Computed values

Calculations on the Ga interstitial at the a-SiO2/a-InGaZnO4 interface, structural model 2 (0.9 Å from interface 2 on the a-InGaZnO4 side, q = +3: 5 O neighbours, q = +1: 3 O + 1 Si neighbours) with r2SCAN meta-GGA (remark: one site in one model; one charge is only metastable; the glass itself may hold the carrier; includes a wider rearrangement of the stack; not converged with the cell's size; an unsure charge correction; the same calculation in HSE06 missed its lab check) yield a defect level (+3/+1) above EV of a-InGaZnO4 of 2.05 eV.